Formula  Case  Theory  Remark  Isotropic hyperfine interaction with the indium-115 nucleus [MHz]  Principal value of A(¹¹⁵In) with the smallest magnitude [MHz]  Intermediate-magnitude principal value of the ¹¹⁵In hyperfine tensor [MHz]  Largest-magnitude eigenvalue of the In-115 hyperfine matrix [MHz]
amorphous InGaZnO4 generated with a cooling rate of 270 K/ps  In atom (neighbours O at 2.09, 2.11, 2.11, 2.14 and 2.21 Å; nearest metal Ga at 3.12 Å; 4.6 Å from the defect) at an O vacancy holding one H (charge 0; as H on metal; the missing O was bonded to 2 In and 1 Ga; nearest metals Ga at 1.9 Å, In at 2.3 Å, Zn at 2.7 Å, In at 2.7 Å and In at 3.6 Å)  LAK on r2SCAN geometries  not checked against measurements; a learned potential made the glass; it may ionize in a larger cell; the isotropic part lacks core polarization; this form is never the stable one in HSE06  99.0  97.0  97.0  103